Computed values

Crystal & Space group & Case & Theory & Remark & Result & measured \\
\hline
triclinic F$_{30}$GeHfMg$_{4}$Sn$_{4}$ & P1 & - & r2SCAN & - & B$_{0}$ 24 GPa & - \\
tetragonal HgNbTa & P4/nmm & - & r2SCAN & - & crystal density 13.72 g/cm3; energy relative to competing phases 160 meV per atom; cohesive energy per atom 4.79 eV atom⁻¹; DOS at E$_{F}$ 0.71 per eV per atom & - \\
Mg3Se2S & I-4m2 & - & r2SCAN+rVV10 & - & net magnetization 0.00 μ_B/atom & - \\
triclinic O$_{48}$PoTe$_{11}$W$_{4}$ & P$\bar{1}$ & - & r2SCANh & - & enthalpy of formation -1.21 eV atom⁻¹ & - \\
tetragonal Ba$_{4}$SiTe$_{2}$ & I$\bar{4}$2d & - & r2SCAN+rVV10 & - & net magnetization 0.00 μ_B/atom & - \\
NaVO3 & P4mm & - & r2SCAN+rVV10 & - & enthalpy of formation -2.46 eV atom⁻¹ & NaVO3 (monoclinic, C2/c): formation enthalpy = -1191.6 kJ/mol (298 K) \\
cubic Ba$_{13}$O$_{48}$Ta$_{16}$ & Fm$\bar{3}$m & - & r2SCAN & - & B$_{0}$ 201 GPa & - \\
trigonal Al$_{8}$C$_{8}$La$_{3}$(02$\bar{2}$1) & P$\bar{3}$m1 & - & r2SCAN & - & vacuum work function 2.39 eV & - \\
hexagonal HfTi$_{2}$(21$\bar{3}$0) & P6/mmm & - & r2SCAN & - & vacuum work function 3.98 eV & - \\
tetragonal Ba$_{3}$HfO$_{9}$Sn$_{2}$ & P4/mmm & - & r2SCAN & - & B$_{0}$ 163 GPa & - \\
cubic H$_{6}$K$_{2}$Ru & Fm$\bar{3}$m & - & r2SCAN+rVV10 & - & calculated bandgap energy 0.90 eV & - \\
cubic CuNiS$_{8}$Sc$_{4}$ & F$\bar{4}$3m & - & r2SCAN & - & crystal density 3.30 g/cm3; energy relative to competing phases 81 meV per atom; cohesive energy per atom 5.06 eV atom⁻¹; DOS at E$_{F}$ 0.35 per eV per atom & - \\
Ag2Al4AsPS4 & Pmc21 & carriers: holes & HSE06 with spin-orbit coupling where it matters, at 300 K & - & valence-band DOS effective mass m$_{d}$* from HSE06 1.17 m_e & - \\
Cu2Zn2Ge3I12 & P-1 & Ga on Ge's site & derived from HSE06, and from the study of a defect (r2SCAN+rVV10, against HSE06's band edges) & - & ΔE between dopant acceptor level E$_{A}$ and nearest band edge 1.01 eV & - \\
tetragonal Mg$_{3}$Pd$_{4}$Si & P4/mmm & - & r2SCAN & - & cell volume per atom 15.3 A^3/atom & - \\
tetragonal GeOs$_{5}$Ti$_{4}$ & P4/m & - & r2SCAN & - & B$_{0}$ 268 GPa & - \\
orthorhombic AuO$_{4}$Re & Cmcm & - & r2SCAN & - & B$_{0}$ 15 GPa & - \\
monoclinic GaO$_{32}$Ti$_{15}$ & Pm & - & r2SCAN+U & the magnetic order is undecided & net magnetization 0.02 μ_B/atom & - \\
roquesite (copper indium disulfide) & - & (111) face & r2SCAN+rVV10 & may be polar & specific surface energy 0.77 J m⁻² & - \\
Sr11CaGdBi11Cu12S36 & Pm & - & r2SCAN & - & cell volume per atom 22.2 A^3/atom & - \\
monoclinic Cs$_{2}$Se$_{3}$Sn(20$\bar{1}$) & C2/m & - & r2SCAN+rVV10 & - & specific surface energy 0.22 J m⁻² & - \\
CsNdZnTe3 & Cmcm & - & HSE06 & 4f levels left out & calculated E$_{g}$^dir 2.11 eV; calculated band gap including spin-orbit coupling 1.87 eV & - \\
trigonal Ca$_{6}$O$_{26}$P$_{6}$Sr$_{4}$ & P3 & - & r2SCAN & - & enthalpy of formation -3.08 eV atom⁻¹ & - \\
trigonal Co$_{15}$Ni$_{3}$Pb & P$\bar{3}$ & - & r2SCAN & - & cell volume per atom 12.1 A^3/atom & - \\